{"formula": "Pt6Ni5P (001) surface", "sg": "Immm, orthorhombic", "case": "5.7 Å thick", "xc": "PBEsol", "specific surface energy [J m⁻²]": 2.45}